r2SCAN predicts that an O atom (bonded to 2 In and 2 Zn; to 2 In, 1 Ga and 1 Zn without the defect; 3.61 Å from the defect) at an O vacancy (charge 0; the missing O was bonded to 2 Ga and 1 Zn; nearest metals Zn at 1.5 Å, Ga at 1.5 Å, Ga at 2.6 Å, In at 3.3 Å and In at 3.8 Å) in low-density amorphous InGaZnO4 (5.24 g/cm³) (remark: not checked against measurements; a learned potential made the glass; includes a lasting rearrangement of the glass; with the core hole its sign may differ) has an initial-state chemical shift of the O 1s binding energy from its mean in the defect-free film of -0.31 eV and an initial-state chemical shift of the O 1s XPS binding energy from the same atom's defect-free value of -0.33 eV.